Computed values

Pt2Pd5Mn2 [P-1]; r²SCAN; Vzz(Pt) -3.06 ×10²¹ V/m²; EFG asymmetry (Pt) 0.41
In5IrSc6 [Immm]; r²SCAN; AU 2.8
IrAsSe [P2_13], Mössbauer hyperfine parameters of 193Ir; r²SCAN; Ir quadrupole splitting -1.08 mm/s; Vzz(Ir) -6.98 ×10²¹ V/m²; EFG asymmetry (Ir) 0.00
AuMoTi2 [P4/mmm], Mössbauer hyperfine parameters of 197Au; r²SCAN; Au quadrupole splitting -2.93 mm/s; Vzz(Au) -27.6 ×10²¹ V/m²; EFG asymmetry (Au) 0.00
Cd3Se2S [Cc]; r2SCAN+rVV10; √⟨u²⟩ per Cartesian component for Cd at 0 K 0.048 Å; √⟨u²⟩ per Cartesian component for Se at 0 K 0.046 Å; √⟨u²⟩ per Cartesian component for S at 0 K 0.054 Å
GaVIr2 [I4/mmm]; r²SCAN; Weiss temperature 19 K
6H-Ir2Ba3LiO9; r2SCAN shifted to the HSE06 gap; index of refraction at 589 nm 1.76
FeNaIO6 [P312]; r²SCAN; magnetic moment 0.22 μ_B/atom
TlInS2 (thallium indium disulfide) [R-3m]; r²SCAN; effective mass of the hole polaron 0.61 m_0
Ca2NiOsO6 [P21/c], 189Os Mössbauer spectrum; r²SCAN; quadrupolar coupling constant at the Os nucleus 16.85 mm/s; Vzz(Os) 23.7 ×10²¹ V/m²; EFG asymmetry (Os) 0.22
Gd2Zn(SO4)2(TeO3)2 [P-1], neutral Gd vacancy, Gd-rich; r²SCAN; formation energy before geometry optimization 16.57 eV
AuRu2Y4 [R-3m], Mössbauer hyperfine parameters of 197Au; r²SCAN; Au quadrupole splitting 0.09 mm/s; Vzz(Au) 0.85 ×10²¹ V/m²; EFG asymmetry (Au) 0.00
V2RuBaO8 [P-3]; r2SCAN shifted to the HSE06 gap; index of refraction at 589 nm 1.74; direct absorption coefficient at 589 nm 17 per μm
monoclinic hafnia, Ba_Hf-C_O associate; HSE (remark: the host may rearrange around Ba_Hf–C_O(+4); Ba_Hf–C_O(+4) may not be converged); net spin moment at charge +4 0 μ_B
CrRhPt2 [P4/mmm]; r²SCAN; width of the hyperbolic region 0.00 eV
EuIr2Ge2 [I4/mmm]; r²SCAN; Vzz(Ir) 0.91 ×10²¹ V/m²; EFG asymmetry (Ir) 0.00
ZnSnSb2 (100) (I-42d) with a GaSb (100) (F-43m) overlayer, coincidence cell 3; r2SCAN+rVV10 with HSE06 band edges (remark: not checked against measurements); VBO (film relative to the substrate) -0.05 eV; CBO (film relative to the substrate) 0.20 eV
In7Sc [Fm-3m]; r²SCAN; E_hull 59 meV/atom
PuSb (plutonium monoantimonide) [P4/mmm]; r2SCAN+rVV10; magnitude of the Pu spin magnetic moment with spin-orbit coupling 5.15 μ_B; net spin moment with SOC 5.56 μB per formula unit
Rh2Pt3Cu3 [Immm]; r²SCAN; EFG asymmetry (Rh) 0.39
Hf2TiAuC [P4/mmm]; r²SCAN; Vzz(Au) -4.69 ×10²¹ V/m²; EFG asymmetry (Au) 0.00; size of the Au NMR quadrupolar coupling CQ 62.1 MHz; max. NQR freq. (Au) 31.0 MHz
AuLaSrS3 [Cmcm], holes; r2SCAN+SOC; (S²σ/τ)_max at room temperature subject to abs(S) ≥ 100 μV/K 7.3 ×10¹⁰ W/(m K² s)
ZnIrFe [Cmcm]; r2SCAN+SOC; μ_orb of Fe (spins ∥ [3 −1 0]) 0.094 μ_B; μ_orb of Ir (spins ∥ [3 −1 0]) -0.010 μ_B; orbital magnetic moment of iridium with spins along c 0.003 μ_B
sulvanite (VCu3S4), geometry: r2SCAN; G₀W₀@HSE06; calculated minimum direct band gap 2.40 eV
PdTiAs [P-62m]; r2SCAN+SOC; magnetocrystalline anisotropy energy per unit volume -0.040 MJ/m³; magnetic anisotropy energy (MAE) -0.012 meV per magnetic atom
Al2Mg3Si3O12 [Ia-3d], Sc_Mg defect, under the most favorable growth conditions for the defect; r2SCAN with HSE06 band edges; formation energy with the Fermi level at midgap -0.91 eV
C [Fd-3m], Sn on C's site, in the growth that favours it most; r2SCAN with HSE06 band edges; formation energy with the Fermi level at midgap 13.80 eV
HgCuAgGeSe4 [I-4]; r2SCAN+rVV10; √⟨u_c²⟩ of Ag at 298 K 0.213 Å; rms thermal displacement of Ag atoms normal to the c axis at 298 K 0.180 Å; √⟨u_c²⟩ of Cu at 298 K 0.154 Å; rms thermal displacement of Cu atoms normal to the c axis at 298 K 0.156 Å; √⟨u_c²⟩ of Hg at 298 K 0.187 Å; rms thermal displacement of Hg atoms normal to the c axis at 298 K 0.175 Å
CrTiGe [Pnma]; r2SCAN+SOC; magnetocrystalline anisotropy energy per unit volume 0.030 MJ/m³; magnetic anisotropy energy (MAE) 0.0086 meV per magnetic atom
PoO2 (111) (Fm-3m) with a Mg3Sb2 (0001) (P-3m1) overlayer; r2SCAN+rVV10 with HSE06 band edges (remark: this method missed its lab check); CBO (film relative to the substrate) 0.56 eV
MgGeP2 (001) (I-42d)/InGaAs2 (001) (P-4m2) [zincblende (100)] junction; r2SCAN+rVV10; work of separation per unit interface area 2.07 J/m^2
Pd2MnMg [P4/mmm]; r2SCAN+SOC; orbital magnetic moment of manganese with spins along c 0.011 μ_B; orbital magnetic moment of palladium with spins along c 0.017 μ_B; orbital moment of Mn for a-axis magnetisation 0.008 μ_B; orbital moment of Pd for a-axis magnetisation 0.016 μ_B